Simulation summary

rev-vdW-DF2 predicts that the reaction ScCp2* + AlH(CH3)2Cl* → Sc(CH3)Cp2* + AlH(CH3)Cl* on Al/Sc-terminated Al3Sc(111) (remark: this method puts whole depositions too far uphill) has an energy of reaction with all species adsorbed separately of 0.24 eV.

HSE06-D3(BJ)//r2SCAN+rVV10 with a CCSD(T) cluster correction gives the reaction O-H* + Si2H6 → O-SiH2(SiH3)* + H2 (first ligand exchange) on α-cristobalite SiO2(101) with 4.9 single silanols per nm² (1.63 nm² cell) (remark: r2SCAN+rVV10 missed its lab check on barriers) a ΔE‡ relative to the adsorbed reactants of 1.85 eV, an energy of the transition state with respect to the infinitely separated reactants of 1.44 eV, a reverse barrier height measured from the adsorbed product state of 2.55 eV and a maximum rise in energy from any state to a later one on the full reaction and desorption profile of 1.85 eV.

r2SCAN+rVV10 predicts that SiF4 on beta-Si3N4 (0001) having 6.0 NH2/nm² plus 6.0 NH/nm² (non-dissociative adsorption, θ = 0.67 nm⁻²) has a distortion energy of the surface on adsorption of 0.54 eV, an adsorbate distortion energy of 2.55 eV, a ΔE_int of the deformed adsorbate and slab of -3.89 eV, a nonlocal dispersion component of E_ads of -0.26 eV, a change in zero-point vibrational energy on adsorption of 0.02 eV and a maximum harmonic frequency of the adsorbate of 927 cm^-1.

HSE06 on r2SCAN geometries gives an In atom (bonded to 5 O; 3.35 Å from the defect) at an O vacancy holding two H (charge +2; as one H on metal and a hydroxyl; the missing O was bonded to 1 In and 2 Ga; nearest metals In at 2.0 Å, Ga at 2.2 Å, Ga at 2.2 Å, Ga at 3.2 Å and In at 3.3 Å) in amorphous oxide of In and Ga in the atomic ratio 1:1 (remark: such values missed their lab check, which had only other elements; a learned potential made the glass; the structure isn't a minimum in HSE06) a ¹¹⁵In C_Q of -247 MHz.

unimolecular rate theory on PBE0-D3(BJ) gives gaseous Sc(Me-amd)Cp2 (10 Pa in 100 Pa of N2, Me-amd: N,N'-dimethylacetamidinate) (remark: the same calculation in ωB97M-V missed its lab check on main-group rates; faster routes may be missing) a common logarithm of the upper bound to the total one-step unimolecular thermal decomposition rate in s⁻¹ at 100 °C of -21.5, a common logarithm of the upper bound to the total one-step unimolecular thermal decomposition rate in s⁻¹ at 200 °C of -13.9, a common logarithm of the upper bound to the total one-step unimolecular thermal decomposition rate in s⁻¹ at 300 °C of -8.6, a common logarithm of the upper bound to the total one-step unimolecular thermal decomposition rate in s⁻¹ at 400 °C of -5.5 and a T(k_tot,upper = 0.01 s⁻¹) for one-step unimolecular decomposition of 555 °C.

LAK gives zirconium silicon telluride (ZrSiTe) (space group P4/nmm, no. 129) (relaxed using the r2SCAN functional) (remark: without dispersion, so weakly bound layers or chains may lie too far apart) an average Fermi velocity of 7.44 ×10⁵ m/s.

HISS predicts that interstitial As in diamond cubic elemental silicon (spin state with total moment 0 μB for defect charge +1 and 1 μB for defect charge 0) (remark: the carrier moves to other atoms on the way, and a lower barrier may exist; one vibration describes it poorly; such barriers missed their lab check, and real ones can be far lower) has an activation barrier for capture of an electron at charge +1, Marcus model of 0.23 eV.

HSE06 (relaxed in HSE06) gives interstitial H in amorphous In-Ga-Zn-O with an In:Ga:Zn atomic ratio of 4:2:3 (site-averaged, EF at the CBM, relative to ½H2) (remark: a learned potential made the glass; not checked against measurements) an E^f (q = +1) of -0.78 eV and a formation energy in charge state -1 (hydride configurations only for charge -1) of 1.18 eV.

DFT (PBEsol) predicts that Pt on C's site in 4H-SiC (space group P63mc) (4H polytype, quasi-cubic (k) C site, neutral) (remark: from a small supercell, whose images affect the defect strongly) has a Pt–Si distance to the 3 nearest Si neighbors of 2.26 Å, a Pt–Si bond-stretching stiffness for each of the 3 Si atoms closest to Pt of 12.8 eV/Å², a distance between Pt and its 4th closest Si neighbour of 2.29 Å and a k_stretch(Pt–Si) for the 4th nearest Si of 12.7 eV/Å².

ωB97M-V//PBE0-D3(BJ) gives the gas-phase reaction MoF5I → MoF5 + I (remark: unsure, as CCSD(T) disagrees) a DH_298 (bond dissociation enthalpy) of 19.9 kJ/mol, a reaction Gibbs free energy at 298 K and 1 bar of -24 kJ/mol, a reaction Gibbs free energy at 500 K and 1 bar of -55 kJ/mol and a reaction Gibbs free energy at 700 K and 1 bar of -84 kJ/mol.

HSE06 hybrid DFT predicts that a-SiO2/a-InGaZnO4 interface with a nearby oxygen vacancy (2-coordinated site (all Si) in a-SiO2, 5.6 Å away from interface 1, EF at the top of the a-InGaZnO4 valence band, μ set by molecular O2) (remark: one site in one model; not converged with the cell's size; not checked against measurements) has a defect formation energy E_f for q = +2 of -1.60 eV and a defect formation energy E_f for q = +1 of 1.86 eV.

DFT (PBEsol) predicts that Ir ad-cluster of 2 atoms on Cu(111) (unreacted with the surface) (remark: the same calculation in r2SCAN+rVV10 missed its lab check) has an energy of the heaped or upright form less the flat-lying form of 2.33 eV.